First-principles data

CoGaMnRh (F-43m), (1 1 0) surface, 4.1-Å-thick slab by PBEsol -> density of states within about 0.2 eV of the Fermi level 1.051 states/eV per atom, spin polarisation near the Fermi level -14.04 %, largest spin moment on one atom 3.351 μB
CCrMo2N2 (P-6m2), (11-20) surface, 5.6-Å-thick slab by r2SCAN+rVV10 -> work function 4.62 eV
Ba2VS4 (I4/mmm) by r2SCAN -> density of states within about 0.4 eV of the Fermi level 0.417 states/eV per atom, spin polarisation near the Fermi level 78.05 %, largest spin moment on one atom 1.158 μB
TaMoO4 (I41md) by HSE06 -> calculated band gap 0.00 eV
CsRbNp2Cu2S6 (Amm2) by MACE-MPA-0 (machine-learned potential) -> transverse speed of sound in a polycrystal 1.854 km/s, elastic Debye temperature 205.8 K
Al4CuRu (P4/mmm), neutral v_Cu, 24-atom cell, chemical potentials of the pure elements by r2SCAN -> defect formation energy 1.06 eV
CaGa2Sn (Pnma) by PET-OMAD-S (machine-learned potential) -> energy of formation -0.38 eV/atom
F3InMn (Ama2), (0 1 0) surface, 13.5-Å-thick slab by optB88-vdW (remark: not the ground state) -> ionization energy 4.54 eV
Al3As4In4P3 (Cm), Pb_In (site 3 of 4), 1-in-12 replacement by HSE06 -> calculated widest gap near the Fermi level 0.369 eV, calculated gap between filled and empty levels 0.000 eV
GeLa2Ni2Si (P-6m2), neutral v_Si, 24-atom cell, chemical potentials of the pure elements by HSE06 (remark: doubtful: it includes the strain energy of another functional's geometry) -> defect formation energy 2.43 eV
AgIn2Sc3 (P4/mmm) by HISS -> calculated band gap 0.00 eV
BeO (P63/m), (0001) surface, 8.3 Å film by LDA -> calculated band gap 5.87 eV; vs experiment: bulk BeO (P63mc): band gap 10.5 eV